Calculated properties

| Crystal | System | Functional | Remark | Result |
|---|---|---|---|---|
| Ru(dmbd)(CO) adsorbed on Ru(0001) | dmbd: 2,3-dimethylbutadiene | RPBE//rev-vdW-DF2 | the same calculation in rev-vdW-DF2 missed its lab check | energy of formation from Ru(s), CH$_{4}$(g), H$_{2}$O(g) and H$_{2}$(g) 8.22 eV |
| the aqueous cleavage of the Si-N bond of Si(NH2)2F-NHSiH3 (a cluster model of silicon nitride) by HF2⁻ | 6 further explicit waters, etchant at 1 mol/L, associative path | ωB97M-V/SMD//B3LYP-D4 | this method missed its lab check; probably overstates the barrier, as another protonated group would leave first; ωB97M-V's Si-N barriers are far below those from measured etch rates | gas-phase ΔE$_{el}$ part of the activation Gibbs energy at 25 °C 77.1 kJ/mol; continuum solvation contribution to the Gibbs energy of activation at 25 °C -6.7 kJ/mol; ZPE part of the Gibbs barrier (25 °C) -14.8 kJ/mol; ΔH‡_thermal (25 °C, excl. ZPE) -2.5 kJ/mol; −TΔS‡ at 25 °C 4.4 kJ/mol |
| (0001) face of beta-Si$_{3}$N$_{4}$ carrying 6.0 NH$_{2}$ and 6.0 NH groups per square nanometer | etch step (*N)2(*NH)SiF + HCl(g) + NH3(g) → (*N)2SiClF···*NH2 + NH3(g) (HCl adding across the Si-N back bond (to *NH), with NH3 as the proton's relay), A$_{cell}$ = 1.50 nm² | transition-state theory on HSE06-D3(BJ)//r2SCAN+rVV10 with a CCSD(T) cluster correction | r2SCAN+rVV10 missed its lab check on barriers; a higher saddle may lie on the way; the saddle covers only a later part of the step | log₁₀[k(25 °C)/s⁻¹] for crossing the barrier from the path's starting point -30.9; log₁₀[k(250 °C)/s⁻¹] for crossing the barrier from the path's starting point -12.3; log₁₀[k(600 °C)/s⁻¹] for crossing the barrier from the path's starting point -2.3 |
| vacancy-compensated Gd-doped ZrO$_{2}$ (monoclinic, P21/c) with 6.25% Gd on cation sites and 1.56% vacancies on O sites | in-plane cell vectors of the polar phase's (001) plane scaled by -1% biaxial strain, own orientation of lowest energy, one special quasi-random Zr$_{30}$Gd$_{2}$O$_{63}$ cell | LDA | not checked against measurements | mean strain-clamped static permittivity, electronic plus ionic 18.6; static ε$_{zz}$ at fixed strain, z along the film normal, the long axis along z and the twofold axis normal to z 15.9; ε$_{∞}$ (mean) 5.23; ε$_{min}$^S (static, smallest principal value) 15.8; intermediate principal value of the clamped static dielectric tensor 19.4; largest principal static dielectric constant at fixed strain 20.6 |
| CH$_{2}$CC* → CHCC* + H* on W(110) | - | harmonic transition-state theory on RPBE//rev-vdW-DF2 | - | log10 of the forward rate coefficient in s⁻¹ at 200 °C 4.5; log10 of the forward rate coefficient in s⁻¹ at 300 °C 6.0; log10 of the forward rate coefficient in s⁻¹ at 400 °C 7.1; log₁₀(k_−1/s⁻¹), reverse step, per site with θ = 1 for each reacting adsorbate, T = 300 °C 3.8 |
| complex of H with a Si dangling bond (back-bond atoms: Ge, O, Si) near the interface of HfO$_{2}$/SiO$_{2}$ on Si$_{0.75}$Ge$_{0.25}$(001) held at the in-plane lattice constant of Si | 0.6 Å into the Si$_{0.75}$Ge$_{0.25}$ from interface 1, its upper (001) face against SiO$_{2}$ | HSE | one site in one model; a lower structure may be missing; this method missed its lab check | ΔE$_{rxn}$ for passivation at E$_{F}$ = (E$_{C}$ + E$_{V}$)/2 of Si$_{0.75}$Ge$_{0.25}$ (molecular H$_{2}$ reservoir, negative = exothermic) -1.24 eV |
| CH$_{3}$C(CH$_{2}$)NCCH$_{3}$(ads) → CH$_{3}$C(CH)NCCH$_{3}$(ads) + H(ads) on Si-terminated CoSi$_{2}$(111) | - | RPBE//rev-vdW-DF2 | not checked against measurements | energy of reaction with all species adsorbed separately 0.15 eV |
| AlN(0001), with NH2 on three in four of the top Al atoms and NH3 on the rest | reaction N-H* + MoCp2H2 → N-MoH2(C5H5)* + CpH (MoCp2H2 = bis(cyclopentadienyl)dihydridomolybdenum), 1.00 nm² cell | r2SCAN+rVV10 | this method missed its lab check on barriers; the polar slab has an unscreened field | surface reaction barrier starting from the adsorbed state 3.25 eV; ΔE$_{TS}$ (vs. separated reactants) 2.55 eV |